MnAlGe (manganese aluminum germanide) (#38) by DFT-r2SCAN => Ge 4p electron count per atom (filled states) 2.8, germanium 4p band centre (filled states only, Fermi level at zero) -3.96 eV
YSc2Ru (#123) by DFT-r2SCAN => Y 4d electron count per atom (filled states) 2.3, yttrium 4d band centre (filled states only, Fermi level at zero) -0.98 eV, Sc 3d electron count per atom (filled states) 1.7, scandium 3d band centre (filled states only, Fermi level at zero) -1.75 eV, Ru 4d electron count per atom (filled states) 7.5, ruthenium 4d band centre (filled states only, Fermi level at zero) -2.22 eV